Computed values

formula, space group, system, method, remark, result
CdIn4P4Se, R3m, on the lattice of CdGa4P4Se, GGA-PBEsol, doubtful, mean electronic relative permittivity 9.480; long-wavelength refractive index (mean over directions) 3.079
Cd6ZrO8, Fm-3m, -, r2SCAN+D3(BJ), doubtful, mean electronic relative permittivity 4.933; long-wavelength refractive index (mean over directions) 2.221
InGaSTe2, Cc, -, r²SCAN, -, mean electronic relative permittivity 7.251; long-wavelength refractive index (mean over directions) 2.693
Cs3AuBr2, Immm, -, r²SCAN, -, mean electronic relative permittivity 2.786; long-wavelength refractive index (mean over directions) 1.669
CdMg5S5Se, P3m1, -, r2SCAN+D3(BJ), -, mean electronic relative permittivity 4.090; long-wavelength refractive index (mean over directions) 2.022; birefringence (extraordinary less ordinary index) -0.003
K2HgCl4, C2/m, -, SOGGA, -, mean electronic relative permittivity 3.107; long-wavelength refractive index (mean over directions) 1.763
AuVO3, Cm, -, AK13, -, mean electronic relative permittivity 5.570; long-wavelength refractive index (mean over directions) 2.360
Cs4TlICl4, I4/m, -, r²SCAN, -, mean electronic relative permittivity 2.733; long-wavelength refractive index (mean over directions) 1.653; birefringence (extraordinary less ordinary index) 0.106
ordered Na0.25K0.75Br, Cmmm, -, AM05, -, mean electronic relative permittivity 2.617; long-wavelength refractive index (mean over directions) 1.618
Cu2GeSSe2, Cmc21, -, HLE16, doubtful, mean electronic relative permittivity 9.614; long-wavelength refractive index (mean over directions) 3.101
LiYSTe, P3m1, -, HLE16, -, mean electronic relative permittivity 5.108; long-wavelength refractive index (mean over directions) 2.260; birefringence (extraordinary less ordinary index) -0.443
ordered NaSn0.5Ge0.5Br3, R3, -, r²SCAN, doubtful: the cell's symmetry or starting geometry may have kept it from a lower structure, mean electronic relative permittivity 4.799
Sr2LaTaSe6, R-3, -, GGA-PBEsol, doubtful, mean electronic relative permittivity 10.93; long-wavelength refractive index (mean over directions) 3.307
ordered Cs0.5K0.5HO, P1, -, DFT-LDA, -, mean electronic relative permittivity 2.828; long-wavelength refractive index (mean over directions) 1.682
RbIn2TlSe4, P-6m2, -, GGA-PBEsol, doubtful, mean electronic relative permittivity 9.476; long-wavelength refractive index (mean over directions) 3.078
B3NP2, Imm2, -, GGA-PBEsol, doubtful, mean electronic relative permittivity 8.636; mean lattice thermal conductivity at 300 K 123.2 W/(m K); mean lattice thermal conductivity at 300 K with a single isotope of each element 129.9 W/(m K); long-wavelength refractive index (mean over directions) 2.939
Sb3GaS4Te2, Cm, -, r2SCAN+D3(BJ), doubtful, mean electronic relative permittivity 14.13; long-wavelength refractive index (mean over directions) 3.759
Be2Al2Si2P5N, P1, -3.6% uniaxial strain along [100], r²SCAN, doubtful, mean electronic relative permittivity 8.676; long-wavelength refractive index (mean over directions) 2.946
ordered MgZnSn0.5Ge0.5O4, C2/m, -, r2SCAN+D3(BJ), -, mean electronic relative permittivity 3.640; long-wavelength refractive index (mean over directions) 1.908
CsNa2TaS4, I-42m, -, GGA-PBEsol, -, mean electronic relative permittivity 3.907; long-wavelength refractive index (mean over directions) 1.977; birefringence (extraordinary less ordinary index) 0.037
ordered Cs0.5Rb0.5KAuBi, Pm, -, r2SCAN+D3(BJ)-ATM, doubtful, mean electronic relative permittivity 7.556; long-wavelength refractive index (mean over directions) 2.749
CsNaZnO2, C2/c, -, r2SCAN+D3(BJ)-ATM, -, mean electronic relative permittivity 3.496; long-wavelength refractive index (mean over directions) 1.870
RbNaZnS2, C2/c, -, r2SCAN+D3(BJ)-ATM, -, mean electronic relative permittivity 3.717; long-wavelength refractive index (mean over directions) 1.928
SrHfP2O8, C2/m, -, SOGGA, -, mean electronic relative permittivity 3.014; long-wavelength refractive index (mean over directions) 1.736